Computed values

According to r2SCAN's harmonic phonons, and in part a learned potential's expansion of a structure that it relaxed and DFT didn't, Sn2GeSi in I-42d has a zero-point shift of the gap, with r2SCAN's phonons of -54 meV, a shift of the gap at 300 K from the static crystal's, with r2SCAN's phonons of -118 meV and a change of the gap with temperature near 300 K, with r2SCAN's phonons of -0.337 meV/K.